Calculated properties

Q: What does BLYP give for an YPdAs2(101) slab in #129 (film 11.1 angstroms in thickness)?
A: The DOS near E_F (about ±0.2 eV) is 0.570 states/eV per atom.

Q: What does HISS give for an α-titanium(10-11) slab in #194 (film 6.6 angstroms in thickness)?
A: The DOS near E_F (about ±0.2 eV) is 0.866 states/eV per atom.

Task: estimate the LDA result for an YHfP2(11-20) slab in #166 (film 7.6 angstroms in thickness).
Answer: DOS near E_F (about ±0.2 eV) 0.443 states/eV per atom

Q: What does PBEsol give for a (11-20) surface slab of YNi2Ga (≈12-Å-thick layer with the outermost Ga substituted by In, indices in the ordered crystal's lattice basis)?
A: The DOS near E_F (about ±0.2 eV) is 0.702 states/eV per atom.

Task: estimate the HSE06 result for a CaAg2GaS4(100) slab in #121 (film 6.8 angstroms in thickness).
Answer: DOS near E_F (about ±0.2 eV) 0.411 states/eV per atom

Task: estimate the HSE06 result for a (110) surface slab of TiRu2Ge (approximately 8 Å thick, with Sn on the outermost Ge sites).
Answer: DOS near E_F (about ±0.2 eV) 0.318 states/eV per atom

Task: estimate the r²SCAN+D3(BJ) result for a two-dimensional structure of HfNb2Te6 in #12 (2-layer).
Answer: DOS near E_F (about ±0.2 eV) 0.605 states/eV per atom

Q: What does HISS give for a (0001) surface slab of Cr2Mn (≈12-Å-thick layer, film plane {111} in the underlying cubic frame)?
A: The DOS near E_F (about ±0.2 eV) is 0.538 states/eV per atom.

Task: estimate the r²SCAN result for a SrHg2In2(100) slab in #139 (film 4.6 angstroms in thickness) (remark: doubtful).
Answer: DOS near E_F (about ±0.2 eV) 0.694 states/eV per atom

Task: estimate the r²SCAN result for a (100) surface slab of CaPd4In2 (≈8-Å-thick layer with the outermost In substituted by Pb, indices in the ordered crystal's lattice basis) (remark: doubtful).
Answer: DOS near E_F (about ±0.2 eV) 0.572 states/eV per atom

Q: What does HISS give for a Hf4RuRh3(100) slab in #139 (film 11.3 angstroms in thickness)?
A: The DOS near E_F (about ±0.2 eV) is 0.423 states/eV per atom.

Task: estimate the r²SCAN result for a Ti2V2Ir(110) slab in #139 (film 4.3 angstroms in thickness).
Answer: DOS near E_F (about ±0.2 eV) 1.599 states/eV per atom

Q: What does r²SCAN give for a 1T-palladium diselenide(11-20) slab (film 3.8 angstroms in thickness)?
A: The DOS near E_F (about ±0.2 eV) is 0.440 states/eV per atom.

Task: estimate the rev-vdW-DF2 result for InBiS2 in #11.
Answer: DOS near E_F (about ±0.2 eV) 0.155 states/eV per atom

Q: What does PBEsol give for CFTS in #121 (remark: not the ground state)?
A: The DOS near E_F (about ±0.2 eV) is 0.399 states/eV per atom, the spin polarization near E_F is -49.14 % and the largest on-site spin moment is 2.911 μB.

Q: What does TM give for a (001) surface slab of trinickel phosphide (approximately 10 Å thick, with Pt on the outermost Ni sites)?
A: The DOS near E_F (about ±0.2 eV) is 0.491 states/eV per atom.